Calculated properties

Y4SiCSb [Cmcm, #63] / r²SCAN / band center ε_5s − EF of occupied Sb states -10.15 eV / antimony 5p occupation number per atom 3.9 / band center ε_5p − EF of occupied Sb states -3.38 eV
rocksalt CeSb / r2SCAN+rVV10 / band center ε_5p − EF of occupied Sb states -1.75 eV
Y8GeTe4Se3 [R-3m, #166] / r2SCAN+rVV10 / band center ε_5s − EF of occupied Te states -12.62 eV / tellurium 5p occupation number per atom 4.6 / band center ε_5p − EF of occupied Te states -4.23 eV / selenium 4p occupation number per atom 4.6 / band center ε_4p − EF of occupied Se states -5.30 eV
Ca3YbSb3 [Cc, #9] / r2SCAN+rVV10 / band center ε_5p − EF of occupied Sb states -1.50 eV